The Al-S pair (Al on Cu's site and S on Cu's site) in Cu (Fm-3m) (108-site supercell, 4.42 Å apart, on lattice sites 4.37 Å apart, sharing 2 host neighbours) was studied in r2SCAN, where its shortest S-Cu interatomic distance equals 2.53 Å and its offset Δr(S) from the lattice site equals 0.03 Å.